Calculated properties

When a hafnium vacancy in monoclinic HfO$_2$ (charge -3, spin 1/2, about C1 symmetry) is calculated with DD-PBE0 on HSE06 geometries (remark: this charge is never the stable one), the net spin on all the Hf atoms is -0.02 electrons and the net spin on all the O atoms is 1.02 electrons.